Calculated properties

We ran DFT (PBEsol) on ordered In0.5Al0.5Sb (space group P-4m2, no. 115) (biaxial ε∥ = -2.25%, (001) plane) and found that its energy relative to the unstrained cell is 7.286 meV/atom and its mean in-plane stress, positive in tension is -1.668 GPa.